| compound | symmetry | case | theory | remark | result |
|---|---|---|---|---|---|
| TiTaSTe<sub>3</sub> | No. 156 | - | optB86b-vdW | - | DOS within ~0.2 eV of E<sub>F</sub> 0.686 states/eV per atom |
| HfSi<sub>5</sub>N<sub>8</sub> | No. 82 | - | DFT-PBEsol | - | E<sub>f</sub> -1.1 eV/atom |
| In-Mn-Rh compound InMn<sub>2</sub>Rh<sub>3</sub> | No. 123 | - | MS1 | doubtful: it includes the strain energy of another functional's geometry | E<sub>f</sub> -0.4 eV/atom |
| E-phase TiNiSi | - | [100] axis strained uniaxially by +1% | DFT-r2SCAN | - | distance from silicon to the furthest atom in its first coordination sphere 2.628 angstrom; average transverse strain -0.256 % |
| Cr-Rh compound CrRh | No. 51 | - | DFT-r2SCAN | - | E<sub>f</sub> 0.1 eV/atom |
| Mo8Pd | I4/mmm | - | SevenNet-0 (machine-learned potential) | - | E<sub>f</sub> 0.0 eV/atom |
| Mg-Y-Co compound Mg<sub>3</sub>Y<sub>2</sub>Co<sub>2</sub> | No. 65 | [100]–[010] shear strain: +3.6% | DFT-r2SCAN | - | nearest-neighbor distance averaged over all atoms 2.714 angstrom; distance from cobalt to the closest atom in its first coordination shell 2.205 angstrom; distance from cobalt to the furthest atom in its first coordination sphere 2.238 angstrom |
| Fe-Pd-Al compound FePdAl<sub>2</sub> | No. 123 | constrained to the FeNiAl<sub>2</sub> lattice | DFT-PBEsol | - | lowest Γ-point phonon frequency excluding acoustic modes (imaginary reported as negative) 179.7 1/cm |
| Cd<sub>2</sub>Y<sub>4</sub>Au<sub>4</sub>ZnAgIn<sub>6</sub> | No. 44 | - | DFT-HSE06 | - | DOS within ~0.4 eV of E<sub>F</sub> 0.254 states/eV per atom |
| Nb-W-Co compound Nb<sub>5</sub>WCo<sub>4</sub> | No. 123 | [001] axis strained uniaxially by +0.75% | SOGGA | - | DOS within ~0.2 eV of E<sub>F</sub> 1.137 states/eV per atom; energy difference ΔE with respect to the unstrained lattice 0.614 meV/atom; uniaxial tensile stress (negative in compression) 1.918 GPa |
| La-Au-Al compound LaAuAl | No. 187 | - | DFT-HSE06 | - | computed bandgap 0.0 eV |
| CaZn<sub>2</sub>O<sub>3</sub> (calcium zinc oxide) | No. 71 | - | DFT-HSE06 | - | cell volume per atom 12 Å³ per atom |